Simulation summary

1. SbOBr (P4/nmm), +3% biaxial strain in the (001) plane: LDA (VWN) calculated lowest direct band-gap energy E_dir 1.667 eV
2. CeCl₆Cs₂ (No. 225): HSE06 calculated lowest direct band-gap energy E_dir 3.527 eV